First-principles data

Task: estimate the ωB97M-V//r2SCAN+rVV10 result for the ligand transfer F* + Zn(acac)2 → acac* + ZnF(acac), which hands acac to the added Al atom (originally bonded to 5 F) on α-AlF3(01-12) with a single AlF3 ad-unit (1.92 nm² surface cell) (remark: r2SCAN+rVV10 missed its lab check on barriers; a higher saddle may lie on the way; a lower path may exist; a more strongly bound state lies off this path; the barrier may be largely the molecule's release from another site; the product has a lower form; the products lie above the transition state; the saddle covers only part of the step).
Answer: overall barrier including desorption (largest rise from any state to a later one) 2.44 eV

Q: What does LAK on r2SCAN geometries give for an O atom (bonded to 3 In and 1 Zn; 3.88 Å from the defect) at an O vacancy (charge +2; the missing O was bonded to 4 In; nearest metals In at 2.2 Å, In at 2.4 Å, In at 2.5 Å, In at 2.8 Å and Zn at 3.3 Å) in In-Ga-Zn oxide (amorphous, 3:1:1 metal atomic ratio) (remark: such values missed their lab check; a learned potential made the glass; includes a lasting rearrangement of the glass)?
A: The ¹⁷O quadrupole coupling C_Q (eQV_zz/h) is -3.00 MHz.

Q: What does DD-r2SCAN give for Bi_Y in C-type Y2O3 (6-coordinate Y site, mean Y–O bond length 2.28 Å, spin-only moments 0 μB (charge +2) and 1 μB (charge +1)) (remark: one charge is never the lowest (negative U))?
A: The mass-weighted displacement ΔQ between charge states +2 and +1 is 1.71 amu^½ Å and the max. atomic displacement, +2/+1 is 0.15 angstrom.

Q: What does HSE give for the polar Pca2₁ phase of Hf0.75Zr0.25O2 with 12.5 cat.% Gd and compensating vacancies on 3.12% of O sites (fully relaxed, single Hf21Zr7Gd4O62 SQS) (remark: not checked against measurements; 4f levels left out)?
A: The calculated bandgap energy (counting any defect levels) is 5.40 eV.

Q: What does r2SCAN+rVV10 give for the band of the antisymmetric deformation of CH3 bonded to Si (6 modes per cell) at the reacting site before the step O-SiMe3* + AlMe2(OiPr) → O-AlMe(OiPr)* + SiMe4 (earlier: SiMe3(NMe2) binds at O-H and loses NMe2 as HNMe2) on hydroxylated α-cristobalite SiO2(101) (single silanols, 4.9 OH/nm²) (cell area 1.6 nm²) (remark: such values missed their lab check in r2SCAN+rVV10)?
A: The lowest harmonic normal-mode frequency within the band is 1434 cm^-1, the highest harmonic frequency in the band is 1465 cm^-1, the band position in the harmonic approximation with the electric vector perpendicular to the surface is 1460 cm^-1 and the IR frequency in the harmonic approximation, with the E-field along the surface is 1449 cm^-1.

Q: What does r2SCAN on HSE06 geometries give for N_O-P_Si in hafnon (HfSiO4) (charge -1, spin 1/2, about C1 symmetry, nucleus: O with 1 Si at 1.61 Å and 2 Hf at 2.17 to 2.18 Å, 2.17 Å from the atom with the most spin) (remark: this charge is never the stable one; in a test radical the isotropic part was over 25% off the all-electron value)?
A: The isotropic ¹⁷O HFCC is 2.89 MHz and the axial component of the ¹⁷O hyperfine tensor, (A∥ − A_iso)/2 is -0.90 MHz.

Q: What does G₀W₀@r2SCAN + r2SCAN relaxation energies give for Ru on Si's site in ZrSiO4 (I41/amd) (remark: less sure for a partly filled d or f shell; the host's gap may be too narrow; not converged with the cell's size; not checked against measurements)?
A: The (+1/0) thermodynamic transition level above the valence band edge is 3.00 eV and the (0/-1) thermodynamic transition level above the valence band edge is 4.01 eV.

Task: estimate the r2SCAN ΔSCF on HSE06 geometries result for an Al atom (bonded to 1 H at 1.69 Å and 4 O at 1.80 to 1.88 Å; bonded to the added H; 1.7 Å into the amorphous Al2O3 from the interface at the Ga face (0001) of Al0.25Ga0.75N) at interstitial H (charge -1; 0.3 Å into the amorphous Al2O3 from the interface at the Ga face (0001) of Al0.25Ga0.75N) in a stack of Al2O3/Al0.25Ga0.75N(0001) (remark: atoms' shifts narrowly missed their lab check; one small model of the interface; the glass has partly ordered; the frozen core made Al's shifts 12% off in test molecules).
Answer: ΔBE (Al 2p, same atom, with defect minus without) -1.02 eV

Task: estimate the DD-RSH-CAM result for Ni_Hf in HfO2 (P42/nmc) (remark: less sure for a partly filled d or f shell; an unsure finite-size correction; this method missed its lab check).
Answer: (+6/+5) thermodynamic transition level above the valence band edge 1.59 eV and (+6/+5) thermodynamic transition level below the conduction band edge 5.76 eV

Q: What does optB88-vdW//rev-vdW-DF2 give for the reaction Ti(CH3)Cl3* + H* → TiCl3* + CH4* on Si/Ti-terminated Ti5Si3(0001) (remark: the same calculation in rev-vdW-DF2 missed its lab check; the program warned about an electronic state; a much lower path may exist)?
A: The activation energy Ea (reference: reactants adsorbed separately) is 1.95 eV.

Q: What does LDA on r2SCAN+rVV10 geometries give for a polar Pca2_1 HfO2(001) slab between the (111) faces of two palladium electrodes shorted together (8 cation layers thick, fcc Pd strained to match the film, abrupt interfaces, single domain, polarization referenced to cubic fluorite) (remark: the same calculation in HSE06 missed its lab check; the electrode is strained by up to 5.3%; an electrode reconstructed)?
A: The φBn at the interface where P points from the electrode into the film is 2.30 eV, the Schottky barrier for electrons ΦBn (P toward the contact) is 3.00 eV, the φBp at the interface where P points from the electrode into the film is 2.03 eV and the φBp at the interface where P points from the film into the electrode is 1.34 eV.

Q: What does GGA-PBEsol give for the band of the rock of CH3 bonded to C (mixed with the rock of CH2 bonded to C and N; the 2nd highest in wavenumber of 3 such; one mode per cell) at the reacting site after the step Ge-H* + Hf(NEtMe)4 → Ge-Hf(NEtMe)3* + HNEtMe on Ge(100)-(2×1)-H phase with all dimers doubly occupied as H–Ge–Ge–H (cell area 1.3 nm²) (remark: the product may have lower forms)?
A: The ν̃_harm is 762 cm^-1.

Task: estimate the PBE0-D3(BJ)/SMD//B3LYP-D4 result for aqueous-phase scission of the silicon–germanium bond in Si(GeH3)(OH)2-GeH3 (a molecular model for SiGe) by HF (without additional explicit water molecules, etchant 1 mol L⁻¹, direct path (no adduct)) (remark: this method missed its lab check; the change with temperature is unreliable; ωB97M-V's barriers for Ge and SiGe are far above those from measured etch rates).
Answer: log10 of the Eyring rate constant per bond (s⁻¹) at 80 °C and 1 M etchant -10.7

Q: What does DD-r2SCAN give for F_O-Li_Be in bromellite (BeO) (most stable geometry for each charge state) (remark: the pair may not be bound; not checked against measurements)?
A: The relaxation volume for q = -2, EF at the VBM is 14.5 Å^3, the relaxation volume (charge state -2, electron reservoir at the CBM) is -1.8 Å^3, the change in formation energy per unit tensile biaxial strain in the (001) plane for charge state -2 with the Fermi level at the valence band maximum is -387 meV/%, the strain derivative of the defect formation energy for uniaxial stress along [100] (tensile strain positive), charge state -2, EF at the VBM, minimum over defect orientations is -169 meV/% and the max. dE_f/dε over orientations (uniaxial stress ∥ [100], tensile ε > 0, q = -2, EF = E_VBM) is -101 meV/%.

Q: What does PBEsol at r2SCAN's lattice give for Si_Sb-Te_Sb in GaSb-I (charge 0, Cs symmetry, local vibrational mode: the highest of 3)?
A: The vibrational wavenumber in the harmonic approximation using a cell with 64 sites and a single k point is 351 cm^-1.

Task: estimate the HISS result for an N vacancy near the interface of Si3N4 on Si(111) (0.8 Å into the amorphous Si3N4 from interface 1, at a site bonded to 3 Si) (remark: one site in one model; shallow levels aren't counted).
Answer: thermodynamically stable charge state across the entire band gap of Si 1 e

Task: estimate the BEEF-vdW on rescaled rev-vdW-DF2 geometries result for outward diffusion of N at the stepped Ir(211) surface (the most weakly bound atom of an adsorbed layer of 9.6 N atoms/nm² (7 per cell), with the others left on the surface, from its most stable site up to 2.15 Å deep to that on the surface) (remark: not checked against measurements).
Answer: overall classical barrier height (ZPE excluded) 0.44 eV

Q: What does RPBE on r2SCAN geometries give for Ru_i in NbSi2 (P6222) (remark: not checked against measurements)?
A: The dissolution energy of Ru, referenced to bulk Ru is 2.37 eV.

Q: What does r2SCAN+rVV10 give for a bilayer of ZrSSe (Se-Zr-S from the bottom) on SnSe2 in AbC AbC stacking (sites lettered from the bottom, anions in capitals, strained to a common lattice) (remark: not checked against measurements)?
A: The distance from the top atomic plane of the lower layer to the bottom atomic plane of the upper layer is 3.107 angstrom, the potential step (top vacuum minus bottom vacuum) is 72.4 mV, the frequency of the shearing vibration between rigid layers is 16.5 cm^-1, the rigid-layer LBM frequency is 30.4 cm^-1 and the Δne transferred from the lower to the upper layer is -0.07 ×10¹² cm⁻².

Task: estimate the rev-vdW-DF2//r2SCAN+rVV10 result for the removal of one surface atom as SiH(g) on Si0.5Ge0.5(100) p(2×2) buckled-dimer surface with 3.3 H atoms nm⁻² adsorbed on the initially clean surface (1.23 nm² surface cell) (remark: not checked against measurements; an upper bound; one random arrangement of the alloy).
Answer: ΔE_removal at the most favorable site found, with any ligands drawn from the surface 5.73 eV

Task: estimate the transition-state theory on r2SCAN+rVV10 result for one Au atom adsorbed on the Cu(110) slab with an applied equibiaxial tensile strain of 3% (remark: not checked against measurements).
Answer: jump rate per path in the next-easiest direction after the easiest at 25 °C 1.9e-08 s⁻¹, jump rate per path in the next-easiest direction after the easiest at 100 °C 0.00020 s⁻¹, jump rate per path in the next-easiest direction after the easiest at 250 °C 7.6 s⁻¹ and jump rate per path in the next-easiest direction after the easiest at 400 °C 2600 s⁻¹

Task: estimate the RPBE-D3(0) on r2SCAN+rVV10 geometries result for one CH4 molecule on a free-standing h-BN sheet one atomic layer thick with a hole made by removing 16 atoms in four pyrene-fused rings, its 10 edge atoms each bearing a single H (relaxed defect asymmetric between its two sides, one designated the upper) (remark: r2SCAN+rVV10 missed its lab check on the few such cases measured).
Answer: adsorption energy (in its physisorption well on the way in from above, negative if bound) -0.216 eV

Q: What does HSE give for V_Ge in quartz-type GeO2 (spin magnetic moments of 1 and 0 μB in charge states -1 and -2, respectively, metastable in charge state -1) (remark: one charge is never the lowest (negative U); from an extrapolated curve; such values missed their lab check)?
A: The energy released on relaxing charge state -1 from the equilibrium geometry of charge state -2 to its own is 2.13 eV.

Task: estimate the ωB97X-D3(BJ) result for the proton-transfer transition state of the gas-phase ligand exchange ReF6 + CH3CH(CH3)OH → Re(CH3CH(CH3)O)F5 + HF (via the spin-doublet route).
Answer: forming H–F bond length 1.07 angstrom and BO_Mayer(H–F) of the forming bond 0.60

Task: estimate the HSE result for N on O's site next to interstitial H in rhombohedral LaAlO3 (R-3c) (in its lowest form at each charge) (remark: rough, as the host's stress is far from linear; the pair may not be bound; not checked against measurements).
Answer: ΔE^f (q = -2, EF = Ev, hydrostatic, ΔV/V0 = -1.5%) 184 meV, ΔE^f (q = -2, EF = Ev, hydrostatic, ΔV/V0 = +1.5%) -179 meV and change in defect formation energy at +2% biaxial strain in the (001) plane for charge state -2, with the Fermi level at the VBM -403 meV

Task: estimate the r²SCAN result for one He atom captured by the Al monovacancy in IrAl (Pm-3m) (He with 8 Ir and 6 Al neighbors) (remark: the real crystal is probably full of vacancies, unlike this ideal one).
Answer: He LVM energy (lowest of 3 modes, fixed host) 67 meV, second-lowest of the three local vibrational mode energies of He (host atoms fixed) 67 meV and ħω_max of the three He modes (fixed host) 67 meV

Task: estimate the r2SCAN with HSE06 band edges result for Y_Ba in rhombohedral BaTiO3 (growth conditions chosen to minimise the dopant's formation energy, chemical potentials of -2.45 eV (Y) and -1.69 eV (Ba) referenced to the elements) (remark: not checked against measurements).
Answer: E_form at the VBM (q = +1) -2.83 eV and formation energy for EF in the middle of the band gap -0.85 eV

Task: estimate the r2SCAN+rVV10 result for an isolated slab with 6 metal-atom layers built from bulk antipolar Pbca Hf0.5Zr0.5O2 in the (001) orientation (Miller indices referred to a 10.0 × 5.2 × 5.1 Å cell, alternating Hf and Zr planes, under +3% biaxial strain, clean surfaces) (remark: not checked against measurements; it may have no barrier to the lower form; only metastable).
Answer: mean cation–anion bond length in cation layer 1 (numbered from the higher-vacuum-level side) 2.063 angstrom, mean cation–anion bond length in cation layer 2 (numbered from the higher-vacuum-level side) 2.141 angstrom, mean cation–anion bond length in cation layer 3 (numbered from the higher-vacuum-level side) 2.136 angstrom, mean cation–anion bond length in cation layer 4 (numbered from the higher-vacuum-level side) 2.137 angstrom, mean cation–anion bond length in cation layer 5 (numbered from the higher-vacuum-level side) 2.141 angstrom and mean cation–anion bond length in cation layer 6 (numbered from the higher-vacuum-level side) 2.063 angstrom

Q: What does binary-encounter-Bethe (BEB) theory on G0W0 levels//ωB97X-D3(BJ) give for gaseous PtBr3 (name: platinum tribromide) (remark: not checked against measurements)?
A: The total electron-impact ionization cross section at 70 eV is 19.0 Å², the total electron-impact ionization cross section at 100 eV is 18.0 Å², the total electron-impact ionization cross section at 200 eV is 13.8 Å², the total electron-impact ionization cross section at 500 eV is 7.93 Å² and the total electron-impact ionization cross section at 1000 eV is 4.76 Å².

Task: estimate the r2SCAN-D4/SMD//B3LYP-D4 result for the aqueous cleavage of the B-O bond of B(OH)F-OSi(OH)3 (a cluster model of borosilicate glass) by F⁻ with NH4⁺ (3 extra explicit H2O, [preassociated etchant] = 1 M, associative mechanism) (remark: this method missed its lab check; in ωB97M-V/SMD it lies below a neighboring minimum, so is no barrier from that side).
Answer: ΔG of TS1 for B-F bond formation at 25 °C with respect to the separate reactants 2.3 kJ/mol and Gibbs free energy of the second transition state (H transfer) relative to the separated reactants at 25 °C 16.4 kJ/mol

Q: What does RPBE give for Mo at the coincidence interface of Ru(0001) with N-terminated WC-type TaN(0001) (one solute atom per 1.01 nm², matched at 16:13 surface cells, rotated by 13.9°, TaN strained by 2.2% and 2.2%) (remark: not checked against measurements; an idealized interface, with no sites tried inside the TaN)?
A: The energy change on moving the solute from a substitutional site in bulk Ru to the most stable segregation site is -0.77 eV.

Q: What does harmonic transition-state theory on r2SCAN+rVV10//rev-vdW-DF2 give for the reaction Co(CO)3(NO)* → Co(CO)3* + NO* on Al/Co-terminated CoAl(110) precovered with 14.3 Al per nm² (0.91 nm² cell) (remark: the same calculation in rev-vdW-DF2 missed its lab check on clean surfaces' barriers; the surface itself rearranges; only an estimate, as no saddle converged; the slab's lower magnetic state isn't used; may be too fast, as any rise to the separated fragments isn't counted)?
A: The log10 of the reaction probability per incident gas molecule at 300 °C is 0.0.